Calculated properties

## ScBeAlC2 (P3m1)
diffusion Monte Carlo on cohesion (with LDA's fixed nodes, against r²SCAN) results
cohesive energy correction ΔE_coh from diffusion quantum Monte Carlo: -0.20 eV atom⁻¹

## PbTi9Si2C6 (P63/mcm, No. 193)
DFT-r2SCAN results
E_form: -0.87 eV atom⁻¹

## Ir2ScO7 (P21/c, No. 14), NSP calculation
r²SCAN+rVV10 results
calculated band gap: 0.00 eV

## double perovskite NbScCa2O6
DFT-r2SCAN results
mass per unit volume: 4.28 g/cm³
E_compound − E_competing phases: -25 meV per atom
cohesive energy per atom: 6.59 eV atom⁻¹

## β-CuRbC2
DFT-r2SCAN results
E_form: 0.24 eV atom⁻¹

## FeLi3N2 (P-4m2, No. 115)
DFT-r2SCAN results
G: 78 GPa
elastic modulus: 188 GPa

## Ti2VTeSe4 (P-1)
r²SCAN+rVV10 results
mean atomic volume: 21.9 A^3/atom

## NbCuBa2O6 (I41/amd, No. 141)
DFT-r2SCAN results
bulk elastic modulus: 150 GPa

## CrVF7 (P-1)
r²SCAN+U+rVV10 results
largest local moment: 2.40 μ_B
μ_0M: 0.00 T
energy by which FM order is favored over the best competing order: -7 meV per magnetic atom

## InGe2 (P-3m1, No. 164)
DFT-r2SCAN results
E_form: 0.04 eV atom⁻¹

## Sb2Te2S (R-3m, No. 166)
vdW-DF3-opt2 results
magnetic moment: 0.00 μB per atom

## Cu3Mo (P3, No. 143)
DFT-r2SCAN results
magnetic moment: 0.00 μB per atom

## NbLi3O3 (P3, No. 143)
DFT-r2SCAN results
mean atomic volume: 9.1 A^3/atom

## AlF (P1, No. 1)
DFT-r2SCAN results
E_form: -2.52 eV atom⁻¹

## SnCu3BiS4 (P1, No. 1)
r²SCAN+rVV10 results
mean atomic volume: 20.8 A^3/atom

## AgSr2Ge (Amm2, No. 38)
r²SCAN+rVV10 results
G: 19 GPa
elastic modulus: 50 GPa

## RuCuO2 (P21/m, No. 11)
r²SCAN+U results
mean atomic volume: 11.4 A^3/atom

## SnInSb (I-4m2, No. 119)
r²SCAN+rVV10 results
mean atomic volume: 35.2 A^3/atom

## Zn3Sb2As4 (C2/c, No. 15)
r²SCAN+rVV10 results
mean atomic volume: 25.7 A^3/atom

## TaRuAgO5 (P21/c, No. 14)
DFT-r2SCAN results
mean atomic volume: 11.9 A^3/atom

## ErEuCe3N5 (P-1, No. 2)
DFT-r2SCAN results
E_form: -1.69 eV atom⁻¹

## PmS2 (P21/c)
DFT-HSE06 results
remark: 4f levels left out
calculated lowest direct bandgap: 1.75 eV

## NiTaB (151) (Pmmn, No. 59), NSP calculation
DFT-r2SCAN results
specific surface energy: 3.07 J m-2

## TiNb2O5 (P-1)
r²SCAN+U results
calculated band gap: 0.86 eV